## a-InGaZnO4 (6.9 OH/nm²), surface O atom (bonded to Zn and 2 Ga, and to Ta of the adsorbate; 0.6 Å below the adsorbate-free surface's top heavy atom) beside the adsorbed product of the step O-H* + O-Ta(NtBu)(NEt2)2* → (O)2Ta(NtBu)(NEt2)* + HNEt2 (earlier: Ta(NtBu)(NEt2)3 binds at O-H and loses NEt2 as HNEt2), adsorbed at an areal density of 0.86/nm²
r²SCAN+rVV10 results
remark: one small patch, and a learned potential made the glass; the surface is metastable, as it has a lower form; the product may have lower forms
bond length O-Zn: 1.90 Å
shortest bond length O-Ga: 1.93 Å
longest bond length O-Ga: 1.95 Å
bond length O-Ta (to the adsorbate): 2.50 Å